Simulation summary

At the r2SCAN on HSE06 geometries level, the Si self-interstitial in beta-silicon nitride (charge -1, spin 1/2, about Cs symmetry, nucleus: N with 4 Si at 1.80 to 2.08 Å, 2.08 Å from the atom with the most spin) shows a ¹⁴N nuclear quadrupole coupling constant of -1.03 MHz and a ∫(ρ↑ − ρ↓) dV over the atom's Voronoi cell of 0.027 electrons.
According to r2SCAN on HSE06 geometries, P replacing N complexed with H at an interstitial site in wurtzite gallium nitride (charge 0, spin 1/2, about Cs symmetry, nucleus: N with 4 Ga at 1.94 to 1.96 Å, 4.93 Å from the atom with the most spin) (remark: this charge is never the stable one) has a ¹⁴N nuclear quadrupole coupling constant of 0.36 MHz and a ∫(ρ↑ − ρ↓) dV over the atom's Voronoi cell of 0.042 electrons.
At the DD-PBE0 on HSE06 geometries level, a vacancy of N next to interstitial H in wurtzite AlN (P63mc) (charge +1, spin 1/2, about C1 symmetry, nucleus: N with 4 Al at 1.86 to 1.89 Å, 1.86 Å from the atom with the most spin, mean of 2 alike) (remark: this charge is never the stable one; the sign means little, as η is near 1) shows a ¹⁴N nuclear quadrupole coupling constant of 0.19 MHz.